* a free-standing (011) film of 6 cation layers cut from polar orthorhombic (Pca21) HfO2, polar axis c, with 1 × (F⁻ added on the positive face and O replaced by F on the negative face) per 37 Å² cell: r2SCAN+rVV10 (remark: not checked against measurements) bond length averaged over cation layer 1 counting inward from the face toward which the polarization points 2.067 angstrom, bond length averaged over cation layer 2 counting inward from the face toward which the polarization points 2.125 angstrom, bond length averaged over cation layer 3 counting inward from the face toward which the polarization points 2.133 angstrom, bond length averaged over cation layer 4 counting inward from the face toward which the polarization points 2.130 angstrom, bond length averaged over cation layer 5 counting inward from the face toward which the polarization points 2.134 angstrom, bond length averaged over cation layer 6 counting inward from the face toward which the polarization points 2.072 angstrom
* a free-standing (111) film of 5 cation layers cut from polar orthorhombic (Pca21) ZrO2, polar axis c, with 4 × (O replaced by 2 F) on each face per 46 Å² cell: r2SCAN+rVV10 (remark: not checked against measurements) bond length averaged over cation layer 1 counting inward from the face toward which the polarization points 2.109 angstrom, bond length averaged over cation layer 2 counting inward from the face toward which the polarization points 2.141 angstrom, bond length averaged over cation layer 3 counting inward from the face toward which the polarization points 2.133 angstrom, bond length averaged over cation layer 4 counting inward from the face toward which the polarization points 2.122 angstrom, bond length averaged over cation layer 5 counting inward from the face toward which the polarization points 2.117 angstrom